ScVGe [P4/nmm]
functional: r2SCAN meta-GGA
bulk modulus B: 121 GPa

BaIn4 [I4/mmm]
functional: r2SCAN meta-GGA
lightness in the CIE L*a*b* color space: 82
a* coordinate in CIELAB color space: -1
b*: -4
chroma in the CIE L*a*b* colour space: 4

CaZr5N6 [C2/m]
functional: r2SCAN meta-GGA
imaginary part of the interband dielectric function at 3 eV: 1.6
imaginary part of the interband dielectric function at 5 eV: 5.2

Ca2Zn4Ga3Sn [P-4m2]
functional: r2SCAN meta-GGA
wavelength of the dip in reflectivity: 600 nm
dip reflectance: 54 %

CaTiAs [P4/nmm]
functional: r2SCAN meta-GGA
rigidity modulus: 50.2 GPa
Young's modulus: 121 GPa
Poisson's ratio: 0.20
D_calc: 4.27 g/cm^3
bulk modulus B: 67.0 GPa
universal elastic anisotropy (A_U): 0.35

Sc2PdGe2 [P4/mbm]
functional: r2SCAN meta-GGA
mean atomic volume: 18 Å³/atom

Mg2IrIn3 [P6_3/mmc]
functional: r2SCAN meta-GGA
electronic density of states at the Fermi level N(E_F): 0.39 per eV per atom

Mn3O2F6 [P-1]
functional: HSE06 hybrid DFT
calculated energy band gap: 1.3 eV

NaPt2Ga2 [P4/mbm]
functional: r2SCAN meta-GGA
imaginary part of the interband dielectric function at 0.5 eV: 41
imaginary part of the interband dielectric function at 0.75 eV: 40
imaginary part of the interband dielectric function at 1 eV: 24
imaginary part of the interband dielectric function at 1.25 eV: 15
imaginary part of the interband dielectric function at 1.5 eV: 16
imaginary part of the interband dielectric function at 2 eV: 9.4

Y3NiIr2In3 [P-62m]
functional: r2SCAN meta-GGA
worst-axis ρ_0λ: 26.6 ×10⁻¹⁶ Ω m²

Sc2PtAg [P4/mmm]
functional: r2SCAN meta-GGA
reflectivity (450 nm): 23 %
reflectivity (550 nm): 41 %
reflectivity (633 nm): 58 %
reflectivity (650 nm): 59 %

Na2FeReO6 [R-3]
functional: r2SCAN+U
abs(C_Q) for O: 2.62 MHz
highest zero-field quadrupole resonance frequency of the O nuclei: 0.782 MHz

Na2Sr3PuO6 [C2/m]
functional: HSE06 hybrid DFT
calculated energy band gap: 3.4 eV

Sc3TiP4 [Cmmm]
functional: r2SCAN meta-GGA
Ti-site V_zz: 0.66 ×10²¹ V/m²
EFG asymmetry parameter η at the Ti site: 0.30
abs(C_Q) for Ti: 3.97 MHz
highest zero-field quadrupole resonance frequency of the Ti nuclei: 0.843 MHz

Hf3Cr2Mn7 [R-3m]
functional: r2SCAN meta-GGA
mean atomic volume: 15 Å³/atom

ZrTaAl4 [F-43m]
functional: r2SCAN meta-GGA
mean Bader basin volume V_Bader of Zr: 15.6 Å³
mean Bader basin volume V_Bader of Ta: 21.2 Å³
mean Bader basin volume V_Bader of Al: 15.6 Å³